Simulation summary

| formula | space group | theory | remark | result |
|---|---|---|---|---|
| Cs2V2O6·H2O | Pbcm | r2SCAN shifted to the HSE06 gap | - | direct absorption onset at α = 1 μm⁻¹ 4.76 eV; calculated absorption threshold measured from the band-gap energy 0.06 eV; direct absorption onset at α = 10 μm⁻¹ 5.05 eV; direct optical absorption coefficient α at λ = 589 nm 0.00 per μm; ideal PCE at 0.5 μm absorber thickness (direct transitions only) 0.0 % |
| rubidium copper manganese bromide (Rb2CuMnBr6) | I4/mmm, No. 139 | r2SCAN+U+rVV10 | - | Fermi-level DOS projected onto Cu 3d orbitals (per eV per Cu atom) 0.18; Fermi-level DOS projected onto Mn 3d orbitals (per eV per Mn atom) 0.026; Fermi-level DOS projected onto Br 4p orbitals (per eV per Br atom) 0.042 |
| thulium neptunium oxide (TmNpO4) | R-3m, No. 166 | HSE06 | 4f levels left out | calculated Eg 2.56 eV |
| silver cadmium plutonium oxide (AgCd2PuO6) | R3, No. 146 | r2SCAN+U | - | mean atomic volume 14.0 Å3/atom |
| intermetallic Mg3RhIr2Ga3 | P-62m, No. 189 | r2SCAN | - | electron occupation of the 4p subshell per gallium atom 2.5; DOS-weighted average of E − EF over occupied Ga 4p states -3.70 eV |
| Na3Mn2ScSe6 | C2/m | r2SCAN | - | mean atoms-in-molecules (AIM) charge on Na 0.85 e; mean atoms-in-molecules (AIM) charge on Mn 1.23 e; mean atoms-in-molecules (AIM) charge on Sc 1.82 e; mean atoms-in-molecules (AIM) charge on Se -1.14 e |
| calcium iridium germanide (CaIrGe2) | Cmcm, No. 63 | r2SCAN | - | unscreened intraband plasma energy 4.90 eV; unscreened plasma energy (minimum over polarisation directions) 3.50 eV; lowest plasmon frequency 16.36 eV; plasmonic FOM (−Re ε/Im ε) at 633 nm 0.34; solar absorptivity of the opaque material 42 %; visible light transmittance of a 10 nm film 37 % |
| sodium magnesium tin selenide (Na2MgSnSe4) | C2, No. 5 | r2SCAN+rVV10 shifted to the HSE06 gap | - | calculated absorption threshold measured from the band-gap energy 0.09 eV; direct absorption onset at α = 10 μm⁻¹ 2.99 eV; direct optical absorption coefficient α at λ = 589 nm 0.00 per μm; ideal PCE at 0.5 μm absorber thickness (direct transitions only) 13.1 % |
| Zr2CoIr2CuAl2 | P-4m2, No. 115 | r2SCAN | - | EFG tensor eigenvalue Vzz for Zr -0.96 ×10²¹ V/m²; (Vxx − Vyy)/Vzz at the Zr site 0.93; magnitude of CQ(Zr) 4.07 MHz; highest Zr NQR frequency 1.09 MHz; EFG tensor eigenvalue Vzz for Co 0.16 ×10²¹ V/m²; (Vxx − Vyy)/Vzz at the Co site 0.00 |
| barium indium telluride (BaIn2Te4) | I422, No. 97 | r2SCAN+rVV10 | - | me* 0.26 mₑ |
| manganese phosphorus triselenide (MnPSe3) | C2/m, No. 12 | r2SCAN+rVV10 | - | electron occupation of the 3d subshell per manganese atom 5.3; DOS-weighted average of E − E_VBM over occupied Mn 3d states -2.92 eV; electron occupation of the 3p subshell per phosphorus atom 3.0; electron occupation of the 4p subshell per selenium atom 4.5; DOS-weighted average of E − E_VBM over occupied Se 4p states -2.97 eV |
| C4H10ClNO2 | P2_1/c, No. 14 | r2SCAN+rVV10 | - | electron occupation of the 2p subshell per carbon atom 2.7; DOS-weighted average of E − E_VBM over occupied C 2p states -4.79 eV; electron occupation of the 1s subshell per hydrogen atom 0.6; DOS-weighted average of E − E_VBM over occupied H 1s states -5.08 eV; electron occupation of the 2p subshell per oxygen atom 4.5; DOS-weighted average of E − E_VBM over occupied O 2p states -3.64 eV |
| intermetallic TiVWMo | F-43m, No. 216 | r2SCAN | - | volume-normalised absorption cross-section of a small spherical particle in water over 400–700 nm 11 μm²/μm³; volume-normalised absorption cross-section of a small spherical particle in water over 700–1350 nm 5.0 μm²/μm³ |
| intermetallic YAu2In2 | Pmmn, No. 59 | r2SCAN | - | EFG tensor eigenvalue Vzz for Y -3.46 ×10²¹ V/m²; (Vxx − Vyy)/Vzz at the Y site 0.72 |
| Y8Ge3BiTe4 | R-3m, No. 166 | r2SCAN+rVV10 | - | Fermi-level DOS projected onto Y 4d orbitals (per eV per Y atom) 0.27; Fermi-level DOS projected onto Ge 4s orbitals (per eV per Ge atom) 0.001; Fermi-level DOS projected onto Ge 4p orbitals (per eV per Ge atom) 0.062; Fermi-level DOS projected onto Bi 6s orbitals (per eV per Bi atom) 0.001; Fermi-level DOS projected onto Bi 6p orbitals (per eV per Bi atom) 0.050; Fermi-level DOS projected onto Te 5s orbitals (per eV per Te atom) 0.001 |
| aragonite CaCO3 | Pnma | r2SCAN | - | elastic tensor component C44 44.4 GPa; elastic tensor component C55 43.3 GPa; elastic tensor component C66 25.4 GPa |
| SrLaCu2Si2 | P-3m1 | r2SCAN | metallic, and in good metals electrons carry most of the heat | Pugh ratio (K/G) 1.71; vl 5.01 km s⁻¹; shear-wave speed cs 2.87 km s⁻¹; average sound speed v_avg 3.19 km s⁻¹; Debye temperature 338 K; minimum lattice contribution to the thermal conductivity 0.76 W/(m K) |
| calcium platinum aluminum silicide (Ca2Pt4AlSi3) | P-4m2, No. 115 | r2SCAN | - | electron occupation of the 5d subshell per platinum atom 9.1; DOS-weighted average of E − EF over occupied Pt 5d states -4.29 eV; electron occupation of the 3p subshell per aluminum atom 2.3; DOS-weighted average of E − EF over occupied Al 3p states -3.92 eV; electron occupation of the 3p subshell per silicon atom 3.1; DOS-weighted average of E − EF over occupied Si 3p states -4.06 eV |
| C2H8B2F6LiNO | Cmcm, No. 63 | r2SCAN+rVV10 | - | magnitude of CQ(O) 8.56 MHz; highest O NQR frequency 2.31 MHz; EFG tensor eigenvalue Vzz for N -4.62 ×10²¹ V/m²; (Vxx − Vyy)/Vzz at the N site 0.86; magnitude of CQ(N) 2.29 MHz; highest N NQR frequency 2.21 MHz |
| mercury iron oxide (HgFeO3) | P2_1/m, No. 11 | r2SCAN+U+rVV10 | - | formation energy -0.86 eV/atom |
| CsIrTeO6 | Imma | r2SCAN | - | formation energy -1.19 eV/atom |
| ordered LaSn0.5Ge0.5 | P2_1/m, No. 11 | r2SCAN | - | elastic tensor component C46 15.4 GPa |
| rubidium manganese neptunium telluride (Rb2MnNp2Te6) | C2/m, No. 12 | r2SCAN+rVV10 | - | mean atoms-in-molecules (AIM) charge on Rb 0.79 e; mean atoms-in-molecules (AIM) charge on Mn 1.03 e; mean atoms-in-molecules (AIM) charge on Np 1.66 e; mean atoms-in-molecules (AIM) charge on Te -0.99 e |
| CsCm(SeO4)2 | P-3, No. 147 | r2SCAN | - | formation energy -1.62 eV/atom |
| sodium lead vanadium chloride (Na2PbVCl8) | P2/m, No. 10 | r2SCAN+U+rVV10 | - | splitting between the top valence band and the next same-spin band 0.11 eV |
| LiPr2RuO6 | P21/c | r2SCAN | - | hole eff. mass (13° from ab-plane normal) 2.6 mₑ; hole effective mass along b 3.8 mₑ; hole effective mass at 13° from the a axis 5.0 mₑ |
| PdSi4P4 | P1 | r2SCAN | - | interband contribution to ε2 at 0.5 eV 5.7; interband contribution to ε2 at 0.75 eV 11; interband contribution to ε2 at 1 eV 10; interband contribution to ε2 at 1.25 eV 8.3; interband contribution to ε2 at 1.5 eV 10; interband contribution to ε2 at 2 eV 10 |
| barium ytterbium iridium nitride (BaYbIr2N2) | P-4m2, No. 115 | r2SCAN | - | density of states at the Fermi level with spin-orbit coupling 0.97 per eV per atom |
| zirconium ruthenium antimonide (Zr6RuSb2) | P-62m, No. 189 | r2SCAN | - | elastic tensor component C11 201 GPa; elastic tensor component C12 93.4 GPa; elastic tensor component C13 81.9 GPa; elastic tensor component C33 183 GPa; elastic tensor component C44 71.9 GPa |
| intermetallic Ti3Rh2Pt2 | C2/m, No. 12 | r2SCAN | - | Fermi-level DOS projected onto Ti 3d orbitals (per eV per Ti atom) 1.04; Fermi-level DOS projected onto Rh 4d orbitals (per eV per Rh atom) 0.39; Fermi-level DOS projected onto Pt 5d orbitals (per eV per Pt atom) 0.20 |
| cesium vanadium bromide (Cs2VBr5) | I4mm, No. 107 | r2SCAN+U+rVV10 | - | mean atoms-in-molecules (AIM) charge on Cs 0.85 e; mean atoms-in-molecules (AIM) charge on V 1.61 e; mean atoms-in-molecules (AIM) charge on Br -0.66 e |
| intermetallic La2PdGa7 | P4mm, No. 99 | r2SCAN | - | incompressibility 82 GPa |